Computed values

We ran PBEsol on KNa2LaI6 (R3) and found that its B$_{0}$ is 12 GPa.
We ran optPBE-vdW on a 2D sheet of Cu$_{2}$MoSe$_{4}$ (No. 121) (3-layer-thick film) and found that its hole effective mass m$_{h}$* harmonically averaged over directions is 0.647 m_e.
We ran r²SCAN on a neutral missing oxygen atom (V$_{\mathrm{O}}$) (site 2 of 2) in Zr$_{4}$O (No. 148) (30-atom supercell) and found that its DOS near E$_{F}$ (about ±0.4 eV) is 0.668 states/eV per atom.
When a cadmium substitutional on copper (Cd$_{\mathrm{Cu}}$) in CuAl$_{2}$O$_{4}$ (No. 141) (1 out of 4) is calculated with HSE06, the DOS near E$_{F}$ (about ±0.4 eV) is 0.000 states/eV per atom, the total spin moment per cell is 3 μB and the largest on-site spin moment is 0.819 μB.
When a neutral yttrium antisite on the sodium site (Y$_{\mathrm{Na}}$) (site 1 of 2) in Na$_{2}$YScSe$_{4}$ (No. 10) (32 atoms per supercell, pure elements as reference) is calculated with PET-OMat-S+D3(BJ) (machine-learned potential), the ΔE$_{f}$ is -0.63 eV.
When Sc$_{2}$Zr$_{3}$C$_{4}$ (No. 12) is calculated with r²SCAN, the cell parameter a is 11.09 Å, the b is 3.331 Å, the c lattice constant is 8.248 Å, the calculated density is 5.211 g/cm3, the avg. NN distance r$_{NN}$ is 2.280 Å and the β (conventional cell) is 120.6 °.
We ran HSE06 on a cadmium substitutional on palladium (Cd$_{\mathrm{Pd}}$) in CaPd$_{4}$Sn$_{2}$ (No. 140) (1 out of 16) and found that its DOS near E$_{F}$ (about ±0.4 eV) is 0.329 states/eV per atom.
We ran HSE06 on P substituting for Se (site 3 of 3) in Mg3Zn5S5Se3 (Pm) (1 in 6) (remark: doubtful: a missing or small moment may come from starting with too little spin, or none) and found that its calculated largest gap near E$_{F}$ is 2.472 eV, its total spin moment per cell is 0.000 μB and its largest on-site spin moment is 0.000 μB.
We ran MACE-MPA-0 (machine-learned potential) on a phosphorus substitutional on sulfur (P$_{\mathrm{S}}$) (next to 1 Cu and 3 In) in CuInS$_{2}$ (No. 160) (1 out of 14) and found that its substitution energy is 0.31 eV.
We ran r²SCAN on the ordered PdIn$_{0.75}$Al$_{0.25}$ (110) surface (No. 123) (11.1-Å-thick slab) and found that its electron work function is 4.59 eV.
When the EuHBr (100) surface (No. 129) (4.1-Å-thick slab) is calculated with r²SCAN (remark: doubtful: it includes the strain energy of another functional's geometry), the E$_{surf}$ is 0.37 J/m^2.
We ran HSE03 on RbTiSe$_{2}$ (No. 15) and found that its net magnetic moment μ is 0.25 μB/atom.
We ran PBEsol on a neutral Ga-on-Se antisite in Cr2GaSe4 (Fd-3m) (28-atom cell, from the pure elements) and found that its ΔE$_{f}$ is 2.29 eV.
We ran r2SCAN+D3(BJ) on a neutral missing titanium atom (V$_{\mathrm{Ti}}$) (site 3 of 3) in NbTi$_{5}$O$_{12}$ (No. 12) (36-atom supercell) and found that its DOS near E$_{F}$ (about ±0.4 eV) is 0.337 states/eV per atom.
We ran HSE06 on LaIr$_{4}$B$_{4}$ (No. 86) and found that its DOS near E$_{F}$ (about ±0.4 eV) is 0.230 states/eV per atom.
When a 2D sheet of CuSe$_{2}$Cl (No. 14) (2-layer-thick film) is calculated with HSE06+D3(BJ), the effective mass of electrons is 1.33 m_e.
When LaCu2Ga3 (P6/mmm) is calculated with vdW-DF-cx, the DOS near E$_{F}$ (about ±0.4 eV) is 0.329 states/eV per atom.
When the NbCuAl (110) surface (No. 107) (8.1-Å-thick slab) is calculated with PBEsol, the electron work function is 4.33 eV.
We ran r²SCAN on the Y$_{3}$PS$_{2}$ (11$\bar{2}$0) surface (No. 164) (3.9-Å-thick slab) and found that its E$_{surf}$ is 1.26 J/m^2.
We ran PBEsol on Ca$_{3}$Mg$_{4}$ (No. 139) (remark: doubtful) and found that its DOS near E$_{F}$ (about ±0.2 eV) is 0.608 states/eV per atom.
We ran RPA@r2SCAN on ZnCu$_{3}$O$_{4}$ (No. 221) (remark: doubtful: it includes the strain energy of another functional's geometry) and found that its E$_{f}$ is -0.80 eV atom⁻¹.
When the (100) surface of Fe4Pt4Ni (I4/mmm) (12.1 Å film) is calculated with HSE06, the DOS near E$_{F}$ (about ±0.2 eV) is 0.348 states/eV per atom, the spin polarisation near the Fermi level is -33.93 % and the largest on-site spin moment is 3.460 μB.
When the CdSn$_{3}$Se$_{4}$ (110) surface (No. 123) (8.8-Å-thick slab) is calculated with HSE06 (remark: doubtful: it includes the strain energy of another functional's geometry), the E$_{surf}$ is 0.21 J/m^2.
When the In$_{2}$Se (0001) surface (No. 194) (5.6-Å-thick slab) is calculated with PBEsol, the electron affinity χ is 3.77 eV.
We ran r²SCAN on the (010) surface of Ca3Pt4Si2 (C2/m) (8.5 Å film) and found that its electron work function is 3.62 eV.
When P substituting for S (site 1 of 3) in Cd2Zn4S3Se3 (P3m1) (1 in 12) is calculated with r2SCAN+rVV10 (remark: doubtful: the moment doesn't fit the electron count, so bands are partly filled on this k-mesh), the calculated largest gap near E$_{F}$ is 1.206 eV and the calculated HOMO-LUMO energy gap ΔE$_{HL}$ is 0.000 eV.
When ordered AlSb$_{0.5}$P$_{0.5}$ (No. 122) is calculated with mBEEF (remark: doubtful: it includes the strain energy of another functional's geometry), the E$_{f}$ is -0.39 eV atom⁻¹.
When V$_{6}$BC$_{3}$ (No. 12) is calculated with HSE06, the DOS near E$_{F}$ (about ±0.4 eV) is 0.326 states/eV per atom.
When an antimony substitutional on tungsten (Sb$_{\mathrm{W}}$) in WGe$_{2}$ (No. 139) (1 out of 9) is calculated with r²SCAN, the DOS near E$_{F}$ (about ±0.4 eV) is 0.281 states/eV per atom.
When the Y$_{2}$ScCu$_{3}$ (101) surface (No. 123) (12.7-Å-thick slab) is calculated with PBEsol, the calculated VBM–CBM gap is 0.00 eV.
We ran PBEsol+DMFT on a vanadium substitutional on gallium (site 2 of 2) in gamma-GaSe (No. 160) (7.14% V doping) and found that its maximum long-time d-shell magnetic moment in the paramagnetic phase is 2.206 μB and its maximum short-time (τ = 0) d-shell moment is 2.508 μB.
We ran LDA on an iridium substitutional on tantalum (Ir$_{\mathrm{Ta}}$) in Ta$_{2}$AlC MAX phase (1 out of 16) (remark: doubtful: it includes the strain energy of another functional's geometry) and found that its substitution energy is 2.07 eV.